Simulation summary

DFT-PBEsol gives orthorhombic CoFeMnPt in Imm2, orthorhombic an electronic density of states near the Fermi level (within about 0.4 eV) of 1.326 states/eV per atom, a Hill-averaged shear modulus G_H of 118.7 GPa, a Young's modulus (Voigt–Reuss–Hill average) of 294.2 GPa, a highest phonon frequency at q = 0 for the cell used in the calculation of 260.3 cm^-1, a highest spin moment of any atom of 2.514 μB and a VRH Poisson's ratio of 0.239. TM gives monoclinic Cd3S4Sn in Pm, monoclinic (remark: doubtful) a directionally averaged hole effective mass (harmonic mean) of 1.104 m0.